DFT results

According to DFT-r2SCAN, a Si dangling bond (backed by two Si and one O) near the interface of SiO2 on Si(001) (model 3) (0.7 Å into the Si from interface 2, total charge -1, reaction: Si-H → bare Si + H in a nearby bond) (remark: one path at one site in one model; more than one step, with one saddle converged; the same calculation in HSE06 missed its lab check) has an energy of the transition state relative to the neutral passivated site alone and an electron at the conduction edge of Si of 3.11 eV.